We ran PBE+D3(BJ)-ATM on ordered In$_{0.25}$Ga$_{0.25}$Al$_{0.5}$N in P$\bar{6}$m2 and found that its effective mass of electrons is 0.17 mₑ.
We ran r2SCAN+D3(BJ) on Na$_{3}$HI$_{2}$ in P4/mmm and found that its effective mass of electrons is 0.67 mₑ.
When RuSi in P2$_{1}$3 (lattice fixed to that of FeSi) is calculated with DFT-r2SCAN (remark: doubtful: the gap is so narrow that the bands may be inverted), the effective mass of electrons is 0.62 mₑ.
We ran AM05 on Mg2CdZnO4 in Pm and found that its effective mass of electrons is 0.22 mₑ.
When K$_{3}$BrI$_{2}$ in P$\bar{3}$m1 is calculated with DFT-PBE, the effective mass of electrons is 0.36 mₑ.
We ran PBEsol+D3(BJ) on ordered Sn$_{0.125}$Si$_{0.875}$C in P3m1 ((0001) in-plane biaxial strain of +2.4%) and found that its effective mass of electrons is 0.37 mₑ.
We ran DFT-r2SCAN on B$_{3}$PSb$_{2}$ in P3m1 ((0001) in-plane biaxial strain of -1%) and found that its effective mass of electrons is 0.33 mₑ.
We ran DFT (LDA) on ordered Ba$_{0.5}$Sr$_{0.5}$HfO$_{3}$ in Amm2 ((001) in-plane biaxial strain of +2%) and found that its effective mass of electrons is 0.45 mₑ.
We ran DFT-PBEsol on TaNb$_{2}$AsO$_{10}$ in Pm (uniaxial [010] strain of -3%, laterally clamped) and found that its effective mass of electrons is 0.82 mₑ.
When cubic BaCl2 in Fm-3m (+1.5% uniaxial strain along [001], other dimensions held) is calculated with DFT-PBE, the effective mass of electrons is 0.41 mₑ.
We ran DFT-PBE on ordered Ge$_{0.5}$Si$_{2.5}$N$_{4}$ in Pm ([001]–[010] shear strain: +3.38%) and found that its effective mass of electrons is 0.46 mₑ.
We ran PBE+D3(BJ) on rock-salt NaBr ((001) in-plane biaxial strain of -3.6%) and found that its effective mass of electrons is 0.31 mₑ.